Task: estimate the DFT (r2SCAN) result for LaEuAl2O6 (space group Fm-3m).
Answer: calculated band gap 0.00 eV

Q: What does HSE06+D3 give for CsLa2I4Br (space group I4/mcm)?
A: The calculated band gap is 0.71 eV.